* W (Pm-3n), $\mathrm{Ir_{i}}$ migration: PBEsol on r²SCAN geometries (remark: the same calculation in r2SCAN missed its lab check) highest saddle-point energy relative to the substitutional solute 7.91 eV